First-principles data

According to PBEsol, CoGaSn [F-43m] has a formation energy of -0.15 eV/atom.

According to r2SCAN+D3(BJ), InGeS₃ [#162] has a formation energy of -0.60 eV/atom.

At the PET-OMat-S (machine-learned potential) level, CdMgZn₂Te₄ (cadmium magnesium zinc telluride) [#82] shows a formation energy of -0.57 eV/atom.

At the optPBE-vdW level, Ra₃CaO₄ (radium calcium oxide) [#65] shows a formation energy of -2.62 eV/atom.

At the PBEsol level, intermetallic LaPd₂Sn [#166] shows a formation energy of -0.83 eV/atom.

At the MACE-MPA-0 (machine-learned potential) level, Cd4HgZnSe6 [P3m1] shows a formation energy of -0.57 eV/atom.

At the LAK level, intermetallic MnIn [#191] (remark: doubtful: it includes the strain energy of another functional's geometry) shows a formation energy of 0.01 eV/atom.

Measurements on Sr3As2 (phase not stated) find a formation enthalpy of -147.3 kcal/mol (298 K). At the PBEsol level, tristrontium diarsenide (Sr₃As₂) [#164] shows a formation energy of -1.11 eV/atom.

According to PBEsol, Cs₂CaCl₄ (cesium calcium chloride) [#139] has a formation energy of -2.27 eV/atom.

According to r²SCAN, intermetallic TiAgZnCd [#99] has a formation energy of -0.09 eV/atom.

According to PET-MAD-S 1.6 (machine-learned potential), intermetallic SrCu₂GaSn [#44] has a formation energy of -0.30 eV/atom.

According to r²SCAN, Ti₃C (titanium carbide) [#71] has a formation energy of -0.53 eV/atom.

At the PBEsol+SOC level, Hf₄InPtN₂ (hafnium indium platinum nitride) [#187] (remark: doubtful: it includes the strain energy of another functional's geometry) shows a formation energy of -1.25 eV/atom.

According to PBEsol, In₂Sc₃P₅ (indium scandium phosphide) [#12] has a formation energy of -0.83 eV/atom.

According to LDA, intermetallic ScRhPtSn [#119] has a formation energy of -0.93 eV/atom.

At the PET-OMat-S (machine-learned potential) level, K₃Rh₃Te₅Se [#8] shows a formation energy of -0.62 eV/atom.

According to SevenNet-l3i5 (machine-learned potential), barium hexafluoroiridate(IV) (BaIrF₆) [#166] has a formation energy of -2.49 eV/atom.

According to SevenNet-l3i5 (machine-learned potential), NaAgO2 [C2/c] has a formation energy of -0.62 eV/atom.

At the OFR2 level, intermetallic TiCrNiAl [#216] shows a formation energy of -0.22 eV/atom.

At the r²SCAN level, Zn4SSe2Te [P-4m2] shows a formation energy of -0.78 eV/atom.

According to rVV10, Sn₂PtWS₃Se₅ [#6] has a formation energy of -0.36 eV/atom.

At the PET-MAD-S 1.6 (machine-learned potential) level, Ta₂Nb₂CN [#156] shows a formation energy of -0.81 eV/atom.

At the HSE06 level, TaNbN2 [Pmma] shows a formation energy of -1.24 eV/atom.

According to LDA, HfZr₂TiN₄ (hafnium zirconium titanium nitride) [#187] has a formation energy of -2.10 eV/atom.